Compound	Space group	System	Functional	Remark	¹⁷⁷Hf Fermi contact hyperfine interaction [MHz]	Axial part (A∥ − A_iso)/2 of the ¹⁷⁷Hf hyperfine tensor [MHz]
monoclinic hafnium dioxide	P21/c, monoclinic	nearest-neighbor Lu_{Hf}–C_{O} pair, charge 0, spin 1/2, on the O site with 3 Hf at a mean 2.08 Å, about C1 symmetry, nucleus: Hf with 7 O at 2.05 to 2.22 Å, 3.07 Å from the atom with the most spin	HSE	the isotropic part lacks core polarization	10.7	0.84
ordered Hf0.5Zr0.5O2	Pc, monoclinic	nearest-neighbor La_{Zr}–F_{O} pair, polar orthorhombic phase, Hf and Zr in alternate (001) planes, charge +1, spin 1/2, on the O site with 2 Hf and 1 Zr at a mean 2.11 Å, about C1 symmetry, nucleus: Hf with 7 O at 2.01 to 2.33 Å, 2.09 Å from the atom with the most spin	DD-PBE0 on HSE06 geometries	a lower, rearranged state exists; the isotropic part lacks core polarization	-23.1	-0.98